DFT results

According to DFT (PBEsol), half-Heusler HfPtGe (F4̄3m) (+2% biaxial strain in the (110) plane, other dimensions held) has a nearest-neighbor distance averaged over all atoms of 2.670 Å, a minimum first-shell distance around Hf of 2.674 Å and a maximum distance from Hf to its first-shell neighbors of 2.690 Å.

At the DFT (PBEsol) level, ordered AlP₀.₅Sb₀.₅ (P4̄m2) (+1.5% uniaxial strain along [001], other dimensions held) shows a nearest-neighbor distance averaged over all atoms of 2.482 Å, a minimum first-shell distance around P of 2.435 Å and a maximum distance from P to its first-shell neighbors of 2.435 Å.

At the DFT (PBEsol) level, NaNbS2 (P63/mmc) (-1.5% uniaxial strain along [0001], other dimensions held) shows a nearest-neighbor distance averaged over all atoms of 2.551 Å, a minimum first-shell distance around S of 2.481 Å and a maximum distance from S to its first-shell neighbors of 2.481 Å.

According to DFT (PBEsol), anti-rutile dititanium nitride (+2.4% uniaxial strain along [110], other dimensions held) has a nearest-neighbor distance averaged over all atoms of 2.064 Å, a minimum first-shell distance around N of 2.054 Å and a maximum distance from N to its first-shell neighbors of 2.111 Å.

According to DFT (PBEsol), CaAlSiH (P3m1) (-3% biaxial strain in the (0001) plane, other dimensions held) has a nearest-neighbor distance averaged over all atoms of 2.049 Å, a minimum first-shell distance around Al of 1.751 Å and a maximum distance from Al to its first-shell neighbors of 1.751 Å.

According to DFT (PBEsol), hafnium nitride (HfN) (Fm3̄m) (on the lattice of HfC) has a nearest-neighbor distance averaged over all atoms of 2.304 Å and an average of the 6 shortest interatomic distances from the N site of 2.304 Å.

At the DFT (PBEsol) level, MAX-phase Ti₂AlN (+1% biaxial strain in the (0001) plane, other dimensions held) shows a nearest-neighbor distance averaged over all atoms of 2.262 Å, a minimum first-shell distance around Ti of 2.073 Å and a maximum distance from Ti to its first-shell neighbors of 2.073 Å.

At the DFT (PBEsol) level, dibarium nitride (Ba₂N) (R3̄m) (+2.25% shear strain between [11-20] and [0001]) shows a nearest-neighbor distance averaged over all atoms of 2.704 Å, a minimum first-shell distance around N of 2.704 Å and a maximum distance from N to its first-shell neighbors of 2.705 Å.

According to DFT (r2SCAN), TiTaCu₂ (Fm3̄m) (on the lattice of TiTaMo2) has a nearest-neighbor distance averaged over all atoms of 2.760 Å and an average of the 8 shortest interatomic distances from the Cu site of 2.760 Å.

According to DFT (PBEsol), Ti₂CS (P6₃/mmc) (+2% biaxial strain in the (0001) plane, other dimensions held) has a nearest-neighbor distance averaged over all atoms of 2.253 Å, a minimum first-shell distance around S of 2.511 Å and a maximum distance from S to its first-shell neighbors of 2.511 Å.

According to DFT (PBEsol), In2AlP2Sb (P3m1) (on the lattice of Ga2AlP2Sb) has a nearest-neighbor distance averaged over all atoms of 2.402 Å and an average of the 4 shortest interatomic distances from the In site of 2.536 Å.

According to DFT (r2SCAN), Rb₂NaRhF₆ (Fm3̄m) (on the lattice of K2NaRhF6) has a nearest-neighbor distance averaged over all atoms of 2.193 Å and an average of the 12 shortest interatomic distances from the Rb site of 2.944 Å.

According to DFT (PBEsol), SrB₂SnO₆ (R3̄) (on the lattice of CaB2SnO6) has a nearest-neighbor distance averaged over all atoms of 1.541 Å and an average of the 6 shortest interatomic distances from the Sr site of 2.424 Å.

At the DFT (r2SCAN) level, Al3BN2P2 (P-4m2) (+2.4% uniaxial strain along [001], other dimensions held) shows a nearest-neighbor distance averaged over all atoms of 1.971 Å, a minimum first-shell distance around N of 1.946 Å and a maximum distance from N to its first-shell neighbors of 1.962 Å.

At the DFT (PBEsol) level, GaBAsSb (R3m) (+2.4% biaxial strain in the (0001) plane, other dimensions held) shows a nearest-neighbor distance averaged over all atoms of 2.248 Å, a minimum first-shell distance around Sb of 2.381 Å and a maximum distance from Sb to its first-shell neighbors of 2.654 Å.

According to DFT (PBEsol), Ga₂NP (R3m) (on the lattice of Al2NP) has a nearest-neighbor distance averaged over all atoms of 2.043 Å and an average first-shell bond length around the Ga site of 2.033 Å.

At the DFT (PBEsol) level, RuWMo2 (Fm-3m) (on the lattice of NbWMo2) shows a nearest-neighbor distance averaged over all atoms of 2.742 Å and an average of the 8 shortest interatomic distances from the Ru site of 2.742 Å.

According to DFT (PBEsol), blue gold (AuIn₂) (-3% biaxial strain in the (001) plane, other dimensions held) has a nearest-neighbor distance averaged over all atoms of 2.773 Å, a minimum first-shell distance around Au of 2.773 Å and a maximum distance from Au to its first-shell neighbors of 2.773 Å.

At the DFT (PBEsol) level, zincblende Si₀.₅Ge₀.₅ (F4̄3m) (-1.5% biaxial strain in the (001) plane, other dimensions held) shows a nearest-neighbor distance averaged over all atoms of 2.374 Å, a minimum first-shell distance around Ge of 2.374 Å and a maximum distance from Ge to its first-shell neighbors of 2.374 Å.

According to rev-vdW-DF2, AlBN₂ (Pm) (+5.4% shear strain between [010] and [100]) has a nearest-neighbor distance averaged over all atoms of 1.535 Å, a minimum first-shell distance around B of 1.377 Å and a maximum distance from B to its first-shell neighbors of 1.377 Å.

According to DFT (PBEsol), InAl2As2Sb (I-4m2) (on the lattice of GaAl2As2Sb) has a nearest-neighbor distance averaged over all atoms of 2.483 Å and an average of the 4 shortest interatomic distances from the In site of 2.575 Å.

According to DFT (PBEsol), ordered Zr₀.₂₅Ti₀.₅Hf₀.₂₅N (P4mm) (on the lattice of ZrTi2NbN4) has a nearest-neighbor distance averaged over all atoms of 2.094 Å and an average of the 6 shortest interatomic distances from the Hf site of 2.191 Å.

At the DFT (PBEsol) level, Sr₂PI (R3̄m) (on the lattice of Ca2PI) shows a nearest-neighbor distance averaged over all atoms of 2.975 Å and an average of the 3 shortest interatomic distances from the Sr site of 2.876 Å.

According to DFT (PBEsol), lithium arsenide (Li₃As) (P6₃/mmc) (+3% uniaxial strain along [0001], other dimensions held) has a nearest-neighbor distance averaged over all atoms of 2.576 Å, a minimum first-shell distance around Li of 2.516 Å and a maximum distance from Li to its first-shell neighbors of 2.864 Å.